The reaction Si3H8(g) → SiH(SiH3)2* + H* (dissociative adsorption) at the two atoms of the upper terrace's last dimer (bare Si and bare Si) on rebonded SB steps on clean Si(001)-(2×1) (4.73 nm² surface cell) was studied in HSE06-D3(BJ)//r2SCAN+rVV10 (remark: r2SCAN+rVV10 missed its lab check on barriers; the steps were kept buckled, though a level form with spins is lower in some methods), where its E_a from the adsorbed state equals 0.57 eV, its apparent activation energy (TS relative to the separated reactants) equals -0.57 eV, its E_a,rev equals 2.17 eV and its overall energy barrier (largest rise from any state to a later one) equals 0.57 eV. TiO₂ with a rutile-type crystal structure ((101) film strained 50% of the way to the lattice of MoO2, space group P1, the ideal rutile cell's axes, single domain at 0 K and fixed strain) was studied in r2SCAN+rVV10 with PBEsol's Born charges and ε∞ (remark: this method missed its lab check; its symmetry isn't settled; r2SCAN+rVV10 missed a lab check of how strain shifts anatase's soft mode; undoped rutile TiO2 comes out much too soft), where its out-of-plane ΔP at 1 MV/cm (softer polarity) equals 30.90 μC/cm² and its stored energy density at an out-of-plane field of 1 MV/cm in the softer direction equals 17.38 J/cm³. An O atom (bonded to 2 In, 1 Ga and 1 Zn; 2.77 Å from the defect) at an O vacancy (charge 0; the missing O was bonded to 3 In and 1 Zn; nearest metals Zn at 1.6 Å, In at 1.6 Å, In at 2.3 Å, In at 2.5 Å and Ga at 3.6 Å) in amorphous InGaZnO₄ was studied in LAK on r2SCAN geometries (remark: such values missed their lab check; a learned potential made the glass), where its ¹⁷O C_Q equals 2.62 MHz. Within r²SCAN, Ni on C's site in C (Fd-3m) (net spin 3 μB at charge -1 and 2 μB at charge -2) (remark: this method missed its lab check) is found to have a (-1/-2) thermodynamic transition level above the valence band edge of 4.25 eV and a (-1/-2) thermodynamic transition level below the conduction band edge of 0.11 eV. the gas-phase dissociative electron attachment e⁻ + CHF2CHF → CHF=CHF + F⁻ (parent molecule: 1,2,2-trifluoroethyl radical) was studied in CCSD(T)//ωB97X-D3(BJ) (remark: not checked against measurements), where its 0 K thermochemical threshold energy equals -1.00 eV. CH3CH2CH2CH3 adsorbed on Al-terminated RuAl(100) was studied in RPBE//rev-vdW-DF2 (remark: the same calculation in rev-vdW-DF2 missed its lab check), where its adsorbate binding energy (negative = attractive) equals 0.15 eV and its reaction energy of formation from gaseous CH₄ and gaseous H₂ equals 2.54 eV. Within r2SCAN+rVV10, one Sc atom on suspended single-layer 1H-WS₂ containing one W vacancy (remark: this method missed its lab check) is found to have an E_ads at the most favorable site, referenced to the isolated atom, positive for binding of 10.99 eV, an energy change on moving one Sc atom from the bulk to its most stable site of -6.79 eV and an energy at the global minimum site vs. adatom on the pristine sheet of -9.12 eV. Within HSE, diffusion of interstitial S in o-HfO₂ (Pca2₁) (path: the lowest for long-range travel along one line, charge -2) (remark: a rival form or path lies close; not checked against measurements) is found to have a volume of migration, defined as +∂E_m/∂p of -0.4 Å3, a ∂E_m/∂ε_biax in the (001) plane, tensile strain positive of 47 meV/% and a change in migration barrier per unit tensile strain, uniaxial stress along [100] of -11 meV/%.